crystal & symmetry & theory & remark & result \\
\hline
Ba2CrTaSO5 & I4mm & HSE06 & not the ground state & calculated VBM–CBM gap 2.49 eV \\
ZrSi$_7$ & Fm$\bar{3}$m, #225 & r2SCAN & doubtful & average DOS within approximately ±0.2 eV of the Fermi level 0.365 states/eV per atom \\
ScGaAlN3 & P63mc & PET-MAD-S 1.6 (machine-learned potential) & - & minimum optical phonon frequency ω$_{min}$ at the Γ point (imaginary modes negative) 62.82 1/cm; mean κ$_{lat}$ (T = 300 K) 61.54 W m-1 K-1; phonon thermal conductivity perpendicular to the c-axis at 300 K 74.22 W m-1 K-1; lattice thermal conductivity κ$_L$ along c at 300 K 36.17 W m-1 K-1; orientation-averaged phonon thermal conductivity at 300 K for isotopically pure material 63.17 W m-1 K-1 \\
MgAuCu2 & I-4m2 & PET-OMAD-S (machine-learned potential) & - & minimum optical phonon frequency ω$_{min}$ at the Γ point (imaginary modes negative) 101.5 1/cm \\